Computed values

r²SCAN predicts that orthorhombic Bi2SnO5 [#36] has an onset of the high-absorption region (α ≥ 10/μm) of 3.453 eV, a R(589 nm) of 17.18 %, an optical constant n at 589 nm of 2.416, an extinction coefficient at 589 nm of 0.000, an optical constant n at 193 nm of 2.356 and an extinction coefficient at 193 nm of 1.047.
r2SCAN+D3(BJ) gives monoclinic SbAsSSe2 [#8] an onset of the high-absorption region (α ≥ 10/μm) of 1.345 eV, a R(589 nm) of 52.58 %, an optical constant n at 589 nm of 4.993, an extinction coefficient at 589 nm of 2.490, an optical constant n at 193 nm of 0.980 and an extinction coefficient at 193 nm of 1.693.